[DD-r²SCANH] rubidium silver bromide (RbAgBr2) [P4/nmm, tetragonal], on the lattice of CsAgBr2: calculated lowest direct bandgap = 5.012 eV
[r²SCAN+SOC] InGa3AsSb3 [Cm, monoclinic], at 3 GPa: V/N = 22.3 Å^3/atom
[DFT-LDA] Ga4PAsSb2 [Amm2]: bulk modulus B = 65 GPa
[HLE17] ordered Sc0.8Ga0.2N [R-3m, rhombohedral]: calculated band gap = 0.78 eV